Calculated properties

According to PBEsol with a finer k-mesh on r²SCAN+rVV10 geometries, a w-Zn0.67Mg0.33O(0001) capacitor (Al(111) electrodes, shorted, V = 0) (8 cation planes thick, ordered alloy with zigzag chains of the rarer cation, fcc Al strained to fit the film, single domain) (remark: the same calculation in r2SCAN+rVV10 missed its lab check; an electrode reconstructed; an interface reacted; carriers spilled into the film in r2SCAN+rVV10, so barriers and fields reflect a pinned band edge, not the interface; includes any change in the interface's bonding) has a ΔΦB for electrons (P away from electrode − P toward electrode) of 0.01 eV.